Simulation summary

Compound & Space group & System & Method & Remark & Result \\
\hline
fluorine incorporated in place of oxygen in the amorphous InGaZnO$_4$ network & - & first shell of the O site before the defect is introduced: Ga at 1.86 Å, Zn at 1.97 Å, In at 2.21 Å & HSE06 (relaxed in HSE06) & a learned potential made the glass; not checked against measurements; one site in one model & incorporation energy of ½F$_2$ into the O vacancy (initial charge 0, final charge +1, Fermi energy at the CBM, negative if exothermic) -4.49 eV; incorporation energy of ½F$_2$ into the O vacancy (initial charge +2, final charge +1, Fermi energy at the CBM, negative if exothermic) -4.71 eV \\
amorphous In-Ga-Zn-O (In:Ga:Zn = 1:4:1) & - & Ga atom (bonded to 5 O; 2.83 Å from the defect) at an O vacancy holding one H (charge +1; as H on metal; the missing O was bonded to 3 Ga; nearest metals Ga at 1.8 Å, Ga at 2.3 Å, Ga at 2.8 Å, Ga at 3.0 Å and Ga at 3.1 Å) & DFT-r2SCAN & not checked against measurements; a learned potential made the glass; without the cell's charged background, about 0.2 eV higher per unit of positive charge; with the core hole its sign may differ & initial-state gallium 1s core-electron binding energy minus its mean value in the film without defects 0.07 eV; Ga 1s binding energy shift without final-state effects, relative to the same atom in the absence of the defect -0.09 eV \\
α-quartz silica & P3$_2$21 & Al$_{\mathrm{Si}}$–As$_{\mathrm{Si}}$ complex, charge -1, spin 1/2, about C1 symmetry, nucleus: O with 1 Si at 1.61 Å and 1 As at 1.85 Å, 1.85 Å from the atom with the most spin & DD-PBE0 on HSE06 geometries & this charge is never the stable one & ¹⁷O A$_{iso}$ -149 MHz; anisotropic ¹⁷O hyperfine coupling constant b (A∥ = a + 2b) -37.6 MHz; ¹⁷O quadrupole coupling constant -5.78 MHz; Voronoi spin population of the atom 0.219 electrons \\
substitutional Sn at the Ru site 0.2 Å below the Ru/Si-terminated (110) surface of CsCl-type RuSi & - & off-site relaxation of Sn & RPBE on rescaled rev-vdW-DF2 geometries & the same calculation in rev-vdW-DF2 missed its lab check on pure metals & formation energy of substitutional Sn on the Ru site (relative to bulk solid α-Sn and Ru) 1.35 eV; solute segregation energy (zero at the corresponding site 4.2 Å deep, negative where this site is more stable) -3.51 eV \\
polar orthorhombic (Pca21) ZrO$_2$ with Ba on 9.38% of the cation sites and compensating vacancies on 4.69% of the O sites & - & 0 GPa, Zr$_{29}$Ba$_3$O$_{61}$ quasirandom supercell, single configuration & DFT-r2SCAN & not checked against measurements; the polar phase is strongly distorted & a lattice parameter 5.314 Å; lattice parameter b 5.138 Å; unit-cell edge c 5.198 Å \\
gas-phase dissociative electron attachment e⁻ + ZrCpCl → ZrCp⁻ + Cl & - & - & r²SCAN-D4//ωB97X-D3(BJ) & not checked against measurements & thermodynamic threshold energy at 0 K 4.90 eV \\
[Cd(C$_2$H$_3$O$_2$)(H$_2$O)$_5$]⁺(aq) & - & octahedral, singlet, ligand bound by 1 carboxyl O; ligand, in any protonation state: acetate & B3LYP-D4/C-PCM with 12 explicit outer waters & - & d$_{av}$(Cd–O_carboxyl) 2.317 Å; ⟨r(Cd–OH2)⟩ 2.356 Å; count of donated hydrogen bonds to outer-sphere water 9; number of hydrogen bonds donated to the solute by outer-shell water molecules 5 \\
silicon (100)-(2×1) with a single chlorine on each dimer atom & - & etch step Cl(g) → Cl (on the site's own Si), with the surface's Ge-Si (the named bond) parted (the first reaction of Cl• near the Si-Ge back bond of (*Ge)(*Si)SiCl2; once the site has reacted with 1 Cl2; Ge in place of one of the site's Si neighbours), surface area of 1.18 nm² per cell & r²SCAN+rVV10 & includes the strain of a crowded layer; the saddle may be that of another motion; without the halogen atom's spin-orbit coupling & ZPVE correction to the saddle-point energy relative to isolated reactants 0.01 eV \\
amorphous In-Ga-Zn oxide (In:Ga:Zn = 5:1:6) & - & O atom (bonded to 1 In and 3 Zn; 1.61 Å from the defect) at interstitial H (charge -1; as a hydroxyl; nearest metals In at 2.2 Å, Zn at 2.4 Å, Zn at 2.5 Å, In at 2.5 Å and In at 2.9 Å) & HSE06 on r²SCAN geometries & such values missed their lab check; a learned potential made the glass; metals trap two of the electrons, and in HSE06 such forms are almost never as stable as charge +1; includes a lasting rearrangement of the glass & electric quadrupole coupling constant C_Q of the O-17 nucleus -0.69 MHz \\
co-substituted antipolar Pbca-HfO$_2$ with Ta at a cation fraction of 3.12% and N at an anion fraction of 1.56% & - & 0 GPa, Hf$_{31}$TaO$_{63}$N quasirandom supercell, single configuration & HSE06 on r²SCAN+rVV10 geometries & not checked against measurements & highest occupied level relative to that of the polar Pca2_1 phase, aligned at the anions -0.21 eV; conduction band minimum relative to that of the polar Pca21 phase (aligned at the anions) -0.06 eV \\
gas-phase ion-pair formation e⁻ + ZnMe(dmp) → Zn(dmp)⁺ + CH3⁻ + e⁻ & - & dmp: 3-dimethylaminopropyl & B2GP-PLYP-D3(BJ)//ωB97X-D3(BJ) & not checked against measurements & thermodynamic threshold energy at 0 K 8.74 eV \\
adlayer of cod on Al/Ir-terminated IrAl(110) & - & 1.02 nm² cell, cod: 1,5-cyclooctadiene & r²SCAN+rVV10//rev-vdW-DF2 & not checked against measurements & E$_{ads}$ per adsorbate at 1.0 nm⁻² (average, negative = bound) -2.23 eV; E$_{ads}$ per adsorbate at 2.0 nm⁻² (average, negative = bound) -1.76 eV; E$_{ads}$ per adsorbate at 2.9 nm⁻² (average, negative = bound) -1.58 eV \\
amorphous In-Ga-Zn-O (In:Ga:Zn = 3:1:2) & - & Zn atom (bonded to 4 O; to 5 O without the defect; 3.76 Å from the defect) at an O vacancy (charge 0; the missing O was bonded to 2 In, 1 Ga and 1 Zn; nearest metals Ga at 1.5 Å, In at 1.9 Å, Zn at 2.0 Å, In at 2.6 Å and Ga at 3.0 Å) & LAK on r²SCAN geometries & such values missed their lab check; a learned potential made the glass & ⁶⁷Zn quadrupolar coupling constant C_Q 27.4 MHz \\
aqueous-phase Si-C bond scission by acidic hydrolysis (H$_3$O⁺) in the Si(OH)$_3$-CH(SiH$_3$)$_2$ cluster model of SiC or SiCO & - & dissociative reaction path, 1 M etchant, 3 added explicit waters & r²SCAN-D4/SMD//B3LYP-D4 & this method missed its lab check; probably too high, as the hydronium must stay beside the bond & relative Gibbs energy of the pre-reactive complex (25 °C, separated reactants as zero) 22.6 kJ mol⁻¹; G$_{rel}$ of the first TS (H transfer) at 25 °C, referenced to the free reactants 161.4 kJ mol⁻¹; G$_{rel}$ of the first intermediate (uncleaved bond) at 25 °C, referenced to the free reactants 144.6 kJ mol⁻¹; Gibbs energy of the second transition state relative to the separated reactants (Si-C breaks, 25 °C) 151.1 kJ/mol; relative Gibbs free energy of intermediate 2 at 25 °C (bond broken and not replaced, separated reactants = 0) 109.5 kJ mol⁻¹; relative Gibbs energy of the post-reaction complex (25 °C, separated reactants as zero) -47.7 kJ mol⁻¹ \\
4-atom In cluster on a single sheet of h-BN & - & best structure from the search, no reaction with the substrate & r²SCAN+rVV10 & this method missed its lab check & energy gain per atom on clustering of isolated adatoms (positive if clustering is favorable) 1.14 eV; single-atom removal energy, referenced to an isolated adatom on the surface 1.90 eV; E$_b$/n relative to isolated gas-phase atoms (positive = bound) 1.46 eV; fragmentation energy into adsorbed clusters of 2 and 2 atoms 1.89 eV \\
the reaction RuO(Cp)* → Ru(Cp)* + O* on Ru(10-15) & - & - & optB88-vdW//rev-vdW-DF2 & the same calculation in rev-vdW-DF2 missed its lab check & intrinsic activation energy of the surface step, from the adsorbed reactant 0.12 eV \\